Calculated properties

gaseous SnH2F⁻, singlet, anion of: fluorodihydridotin by ωB97X-D3(BJ) → ZPVE 0.344 eV
aqueous cleavage of the B-O bond of B(OH)2-OSi(OH)3 (a cluster model of borosilicate glass) by HF with H3PO4, associative route in 1 M pre-associated etchant with 3 extra explicit solvent waters by LC-ωPBE-D3(BJ)/SMD//B3LYP-D4 (remark: this method missed its lab check; the change with temperature is unreliable) → per-bond log10 TST rate (rate in s⁻¹) for 1 M preassociated etchant at T = 80 °C 2.9, per-bond log10 TST rate (rate in s⁻¹) for 1 M preassociated etchant at T = 160 °C 2.6
Al on Ga's site with added F near the interface of amorphous SiO2 on amorphous InGaZnO4 (model 2), 4.1 angstroms inside the InGaZnO4 (amorphous) from interface 1 by DFT (r2SCAN) (remark: one site in one model; a metastable level in HSE06; the glass itself may hold the carrier; includes a wider rearrangement of the stack; the same calculation in HSE06 missed its lab check) → (+1/0) charge transition level above the a-InGaZnO4 VBM 0.29 eV, (0/-1) charge transition level above the a-InGaZnO4 VBM 0.11 eV
GaP (gallium monophosphide) (F-43m), Bi_P at the (111) CTB, rotation-type twin, total supercell charge 0 by r2SCAN (VASP) → QTAIM charge of Bi in the site adjacent to the fault plane -0.4 e, minimum Bi–Ga separation for the site nearest the fault plane 2.605 angstrom, off-center displacement of Bi at the site closest to the fault plane 0.01 angstrom, Bader charge on Bi in the bulk-like region far from the fault -0.4 e, smallest bismuth–gallium separation well away from the fault 2.602 angstrom, off-site shift Δr(Bi) at a site remote from the fault 0.01 angstrom
low-density amorphous InGaZnO4 (5.53 g/cm³), Zn atom (bonded to 4 O; 3.85 Å from the defect) at interstitial H (charge +1; as a hydroxyl; nearest metals In at 2.6 Å, Ga at 2.6 Å, In at 3.0 Å, Ga at 3.0 Å and Zn at 3.5 Å) by DFT (r2SCAN) (remark: not checked against measurements; a learned potential made the glass; includes a lasting rearrangement of the glass; without the cell's charged background, about 0.2 eV higher per unit of positive charge; with the core hole its sign may differ) → ΔEB(Zn 1s, initial state) with respect to the pristine-film Zn average -0.10 eV, defect-induced initial-state shift in the Zn 1s binding energy of the same atom -0.06 eV
amorphous indium gallium zinc oxide with an atomic ratio of In:Ga:Zn = 10:1:1, O atom (bonded to 3 In and 1 Zn; 2.79 Å from the defect) at an O vacancy holding one H (charge +1; as H on metal; the missing O was bonded to 3 In and 1 Zn; nearest metals In at 2.1 Å, In at 2.2 Å, Zn at 2.4 Å, In at 2.8 Å and In at 3.4 Å) by LAK on r2SCAN geometries (remark: such values missed their lab check; a learned potential made the glass) → ¹⁷O quadrupole coupling constant (C_Q) 3.90 MHz
α-cristobalite SiO2(101) with 4.9 Q3 silanols (single Si-OH) per nm², reaction O-SiH2(NEt2)* + H → O-SiH2* + HNEt2 (ligand's removal by a hydrogen atom; following O-H* + SiH2(NEt2)2 → O-SiH2(NEt2)* + HNEt2; the grafted Si is bonded to one O of the surface), periodic surface cell, 1.63 nm² by ωB97M-V//r2SCAN+rVV10 (remark: not checked against measurements) → overall reaction energy, from separated reactants to separated products 0.45 eV
gas-phase reaction CH3CH2SH + cyclo[OSiH2OSiH2] → CH3CH2SSiH2OSiH2OH, second reactant: a molecular model of a siloxane ring of two Si; surface modeled: silica by CCSD(T)//ωB97X-D3(BJ) (remark: not checked against measurements) → enthalpy change from reactants to products at 298 K -82.7 kJ/mol
reaction hfac* + HI* → Hhfac* + I* on Rh(111), Hhfac: hexafluoroacetylacetone (enol), hfac: hexafluoroacetylacetonate by harmonic transition-state theory on r2SCAN+rVV10//rev-vdW-DF2 (remark: the same calculation in rev-vdW-DF2 missed its lab check on barriers; the slab's lower magnetic state isn't used) → log10 of the site-normalized backward rate constant in s⁻¹ at unit coverages, 300 °C -3.0
RhSi (rhodium monosilicide) (Pnma), V_RhV_Si by RPBE + transition-state theory with r2SCAN vibrations (remark: the same calculation in r2SCAN missed its lab check on diffusion in compounds; a lower path may exist) → log10 Dd ∥ b (defect diffusivity in cm²/s, T = 300 °C) -13.4
LaF3(0001) surface, reaction LaCl2* + F* + HCl(g) → LaCl3* + HF(g) at a top La atom (originally bonded to 9 F), 1.33 nm^2 surface supercell by rev-vdW-DF2//r2SCAN+rVV10 (remark: not checked against measurements) → reaction energy ΔE for taking up the ligand -0.07 eV
bond-breaking step that turns adsorbed AlHI2 into adsorbed AlI2 plus hydrogen adatom on Al/Sc-terminated Al3Sc(111) by rev-vdW-DF2 (remark: this method puts whole depositions too far uphill) → reaction energy with each species adsorbed separately -0.15 eV